DFT results

We ran DFT-r2SCAN on erbium(III) hydroxide [P6₃/m, #176] and found that its hole effective mass mh* in the (001) plane is 2.3 m_e and its m*h,∥c is 0.65 m_e. We ran r2SCAN+U on MnO₅Sr₂Y [Cmc2₁, #36] and found that its ΔHf is -3.01 eV atom⁻¹.